[PBEsol+DMFT] RhNiCu2 (Pmm2, no. 25): max. long-lived d moment (PM state) = 0.284 μB, maximum instantaneous local moment of a d shell = 1.199 μB, quasiparticle mass enhancement = 1.548
[PBEsol+DMFT] ZrMo2Si6 (C222, no. 21): max. long-lived d moment (PM state) = 0.077 μB, maximum instantaneous local moment of a d shell = 1.711 μB, quasiparticle mass enhancement = 1.052
[PBEsol+DMFT] RhGe2 (Fm-3m, no. 225): max. long-lived d moment (PM state) = 0.039 μB, maximum instantaneous local moment of a d shell = 1.152 μB, quasiparticle mass enhancement = 1.023
[PBEsol+DMFT] Ti2CO (R3m, no. 160): max. long-lived d moment (PM state) = 0.035 μB, maximum instantaneous local moment of a d shell = 1.514 μB, quasiparticle mass enhancement = 1.153
[PBEsol+DMFT] Co2Pt8ZnCd (I4/mmm, no. 139), at a pressure of 10 GPa: max. long-lived d moment (PM state) = 1.530 μB, maximum instantaneous local moment of a d shell = 1.908 μB, quasiparticle mass enhancement = 2.686
[PBEsol+DMFT] rhodium monoboride (P6_3/mmc, no. 194): max. long-lived d moment (PM state) = 0.041 μB, maximum instantaneous local moment of a d shell = 1.255 μB, quasiparticle mass enhancement = 1.056
[PBEsol+DMFT] Sc2TaNbO8 (P2, no. 3): max. long-lived d moment (PM state) = 0.000 μB, maximum instantaneous local moment of a d shell = 1.353 μB
[PBEsol+DMFT] LaCo2BGe (I4mm, no. 107): max. long-lived d moment (PM state) = 0.090 μB, maximum instantaneous local moment of a d shell = 1.417 μB, quasiparticle mass enhancement = 1.195
[PBEsol+DMFT] BiRhBr6 (C2): max. long-lived d moment (PM state) = 0.017 μB, maximum instantaneous local moment of a d shell = 1.122 μB
[PBEsol+DMFT] Pd7Cu (Fm-3m, no. 225): max. long-lived d moment (PM state) = 0.119 μB, maximum instantaneous local moment of a d shell = 0.708 μB, quasiparticle mass enhancement = 1.207
[PBEsol+DMFT] Ti3Sn (Pm-3n): max. long-lived d moment (PM state) = 0.346 μB, maximum instantaneous local moment of a d shell = 1.699 μB, quasiparticle mass enhancement = 1.350
[PBEsol+DMFT] Ta2RhSi2 (P4/mbm, no. 127): max. long-lived d moment (PM state) = 0.027 μB, maximum instantaneous local moment of a d shell = 1.195 μB, quasiparticle mass enhancement = 1.020